Calculations on Ta(NH3)Br3_ad on N-term. ε-TaN(10-11) with optB88-vdW//rev-vdW-DF2 (remark: the same calculation in rev-vdW-DF2 missed its lab check; some starts fell apart, so it may be short-lived) yield an energy of formation from Ta(s), HBr(g), NH3(g) and H2(g) of -7.40 eV.
With transition-state theory on r2SCAN+rVV10, we obtain for the reaction O-H* + RuCp2 → O-Ru(C5H5)* + CpH (RuCp2 = bis(cyclopentadienyl)ruthenium) at a full inhibitor layer of trimethoxy(propyl)silane (bound by Si(nPr)(OMe)3 + H* → SiC5H13O2* + CH4O; 2.8 per nm²), less one molecule per cell, on amorphous SiO2 with 4.1×10¹⁴ OH/cm² (1.45 nm² cell, gas at 10 Pa) (remark: not checked against measurements; one patch of a glass that a learned potential made; the slab has a lower form; with estimated vibrations) a log10(k_des/s⁻¹) of the gaseous product at 250 °C of 9.1 and a log10 of the reactive uptake coefficient at 250 °C of -22.2.
Calculations on the reaction TiCp(NH)Cl2* → TiCpCl2* + NH* on N/Ti-terminated TiN(100) with harmonic transition-state theory on RPBE//rev-vdW-DF2 (remark: a lower path, on which other bonds change too, may exist; a much lower path may exist) yield a log10 of the forward rate constant in s⁻¹ at 200 °C of -16.8, a log10 of the forward rate constant in s⁻¹ at 300 °C of -11.8, a log10 of the forward rate constant in s⁻¹ at 400 °C of -8.4 and a lg(k_rev/s⁻¹) at 300 °C, site-normalised, unit coverages of -2.9.
With transition-state theory on optB88-vdW//r2SCAN+rVV10, we obtain for the reaction O-[C6H11]* + MoCl5 → O-MoCl4* + [C6H11]Cl at a full inhibitor layer of 3-hexyne (bound by hexyne + H* → C6H11*; 2.5 per nm²), less one molecule per cell, on amorphous HfO2 with 6.7×10¹⁴ OH/cm² (1.19 nm² cell, gas at 10 Pa) (remark: not checked against measurements; one patch of a glass that a learned potential made; with estimated vibrations) a log10 of the net turnover frequency in s⁻¹ at 250 °C, neglecting competing reactions of -3.3, a log10 of the net turnover frequency in s⁻¹ at 400 °C, neglecting competing reactions of -2.9 and a log10 of the net turnover frequency in s⁻¹ at 550 °C, neglecting competing reactions of -2.8.
With r²SCAN, we obtain for an O atom (bonded to 2 Ga and 1 Zn; 3.62 Å from the defect) at interstitial H (charge -1; as H on metal; nearest metals Ga at 1.6 Å, Ga at 1.9 Å, Ga at 2.6 Å, Zn at 2.7 Å and Zn at 3.2 Å) in amorphous Ga-Zn-O with Ga:Zn = 2:1 (remark: not checked against measurements; a learned potential made the glass; usually not the lowest form at this charge; without the cell's charged background, about 0.2 eV higher per unit of positive charge; with the core hole its sign may differ) an initial-state O 1s core-level shift (CLS) from the mean O binding energy in the defect-free film of 0.05 eV and an initial-state O 1s core-level binding energy shift relative to the same atom in the defect-free structure of 0.00 eV.
With optB88-vdW//rev-vdW-DF2, we obtain for CH3CH2O(ads) → CH3CHO(ads) + H(ads) on the Ru(0001) surface (remark: not checked against measurements) a reaction energy with each species adsorbed separately of 0.10 eV.
Calculations on the gas-phase reaction SiCl3(OSiH3) → SiCl3 + OSiH3 with CCSD(T)//PBE0-D3(BJ) (remark: not checked against measurements) yield a bond dissociation enthalpy at 298 K of 569.4 kJ mol⁻¹.
Calculations on the gas-phase reaction Ir(allyl)(CO)2 + NH3 → Ir(NH2)(CO)2 + propene with ωB97M(2)//PBE0-D3(BJ) (remark: not checked against measurements; the saddle lies below the separated products; the barrier from the reactants' complex may be much higher) yield a ΔH‡ (298 K), one step, relative to separated reactants of 65.2 kJ mol⁻¹.
Calculations on an O atom (bonded to 1 In, 1 Ga and 2 Zn; to 1 In, 1 Ga and 1 Zn without the defect; 3.79 Å from the defect) at interstitial H (charge +1; as a hydroxyl; nearest metals Zn at 2.3 Å, Zn at 2.6 Å, Zn at 2.6 Å, Zn at 2.7 Å and Ga at 2.8 Å) in InGaZnO4 in the amorphous phase with r²SCAN (remark: not checked against measurements; a learned potential made the glass; without the cell's charged background, about 0.2 eV higher per unit of positive charge; with the core hole its sign may differ) yield an initial-state O 1s core-level shift (CLS) from the mean O binding energy in the defect-free film of 0.56 eV and an initial-state O 1s core-level binding energy shift relative to the same atom in the defect-free structure of 0.75 eV.
Calculations on an In atom (bonded to 6 O; 3.67 Å from the defect) at an O vacancy holding one H (charge +1; as H on metal; the missing O was bonded to 2 In, 1 Ga and 1 Zn; nearest metals Ga at 1.9 Å, Zn at 2.5 Å, In at 2.7 Å, In at 3.1 Å and In at 3.6 Å) in amorphous InGaZnO_x (In/Ga/Zn molar ratio 3/2/1) with HSE06 on r2SCAN geometries (remark: such values missed their lab check, which had only other elements; a learned potential made the glass) yield an indium-115 quadrupolar coupling C_Q of 208 MHz.
With rev-vdW-DF2//r2SCAN+rVV10, we obtain for the etch step H(g) → H (on the site's own Si), with the surface's Si-Si (the named bond) parted (the first reaction of H• near the Si-Si back bond of (*Si)2SiCl2; once the site has reacted with 1 Cl2) on Si(111) terminated with one Cl per outermost Si atom (1.15 nm² cell) (remark: not checked against measurements; an adsorbed atom starts beneath the surface; includes the strain of a crowded layer; its electronic state is in doubt; the path was followed in a higher electronic state) a reaction energy with the separated reactants as the zero of energy of -2.58 eV.
With scalar-relativistic MP2, we obtain for an isolated neutral Mn–Y atom pair (lowest electronic state found, relative to the separate atoms) (remark: not checked against measurements; far from CCSD(T), as second order isn't enough) a pair potential V(r) at r = 1.2 Å of 32.48 eV, a pair potential V(r) at r = 1.3 Å of 16.27 eV, a pair potential V(r) at r = 1.4 Å of 6.097 eV and a pair potential V(r) at r = 1.5 Å of 0.672 eV.
With RPBE-D3//r2SCAN+rVV10, we obtain for BH3 adsorbed on the hydroxylated (0001) surface of α-Al2O3, with 15.3 bridging OH groups per nm² (coverage 0.73 per nm², intact) (remark: not checked against measurements; counts from the monomer, though the vapour can be largely dimers) a ΔE_ads (negative means binding) of -1.58 eV.
With r²SCAN, we obtain for a Ga atom (bonded to 4 O; 3.65 Å from the defect) at an O vacancy (charge 0; the missing O was bonded to 1 Ga and 3 Zn; nearest metals Zn at 1.5 Å, Ga at 1.5 Å, Zn at 2.0 Å, Zn at 2.3 Å and Zn at 3.4 Å) in amorphous InGaZnO_x (In/Ga/Zn molar ratio 1/3/6) (remark: such values missed their lab check; a learned potential made the glass) a ⁷¹Ga C_Q of -15.1 MHz and a η_Q of 0.41.
Calculations on cubic Ni2NbAl [Fm-3m, cubic] with GGA-PBEsol (remark: not checked against measurements; the lattice has imaginary phonons at 295 K in one or more functionals) yield a G/A (ballistic) across (001) of 0.566 ×10¹⁵ S/m², a G/A (ballistic) across (110) of 0.595 ×10¹⁵ S/m², a G/A (ballistic) across (111) of 0.617 ×10¹⁵ S/m² and an orientation-averaged ballistic conductance per unit area of 0.595 ×10¹⁵ S/m².
Calculations on an O atom (bonded to 2 In and 1 Ga; 3.90 Å from the defect) at interstitial H (charge -1; as a hydroxyl; nearest metals Ga at 2.4 Å, Ga at 2.5 Å, In at 2.7 Å, In at 2.7 Å and Ga at 2.7 Å) in amorphous In-Ga-O with In:Ga = 1:1 with r²SCAN (remark: not checked against measurements; a learned potential made the glass; metals trap two of the electrons, and in HSE06 such forms are almost never as stable as charge +1; includes a lasting rearrangement of the glass; without the cell's charged background, about 0.2 eV higher per unit of positive charge; with the core hole its sign may differ) yield an initial-state O 1s core-level shift (CLS) from the mean O binding energy in the defect-free film of -0.14 eV and an initial-state O 1s core-level binding energy shift relative to the same atom in the defect-free structure of 0.13 eV.